Simulation summary

When gaseous GeOF2 (name: difluorooxogermanium) is calculated with ωB97M-V//ωB97X-D3(BJ), the VIE is 11.87 eV.

We ran B2GP-PLYP-D3(BJ)//ωB97X-D3(BJ) on gaseous AgI (name: silver monoiodide) (remark: includes a large, rough spin-orbit shift) and found that its VIE is 8.63 eV.

When gaseous SnMe(OH)2 (name: dihydroxo(methyl)tin) is calculated with ωB97M-V//ωB97X-D3(BJ) (remark: not checked against measurements), the VIE is 8.21 eV, the adiabatic ionization energy (AIE) is 7.21 eV, the EA (vertical) is 1.65 eV, the adiabatic EA is 2.28 eV and the vertical photodetachment energy of the anion is 2.76 eV.

When gaseous MoOCl(OMe) (name: chloro(methoxo)oxomolybdenum) is calculated with B2GP-PLYP-D3(BJ)//ωB97X-D3(BJ) (remark: not checked against measurements), the VIE is 8.33 eV, the adiabatic ionization energy (AIE) is 7.96 eV, the EA (vertical) is 1.31 eV, the adiabatic EA is 1.47 eV and the vertical photodetachment energy of the anion is 1.61 eV.

When gaseous SiH (name: silylidyne radical) is calculated with B2GP-PLYP-D3(BJ)//ωB97X-D3(BJ) (remark: not checked against measurements), the VIE is 7.86 eV, the EA (vertical) is 1.13 eV and the vertical photodetachment energy of the anion is 1.14 eV.

When gaseous SiMe3(NMe2) (name: (dimethylamino)trimethylsilane (DMATMS)) is calculated with B2GP-PLYP-D3(BJ)//ωB97X-D3(BJ) (remark: not checked against measurements), the VIE is 8.05 eV and the adiabatic ionization energy (AIE) is 7.51 eV.

When gaseous Ni(OH)(acac) (name: (acetylacetonato)(hydroxo)nickel) is calculated with ωB97M-V//ωB97X-D3(BJ) (remark: not checked against measurements; spin-contaminated), the VIE is 8.92 eV.

When gaseous Ir(CO)(NH3) (name: ammine(carbonyl)iridium) is calculated with B2GP-PLYP-D3(BJ)//ωB97X-D3(BJ) (remark: not checked against measurements), the VIE is 7.72 eV and the adiabatic ionization energy (AIE) is 7.69 eV.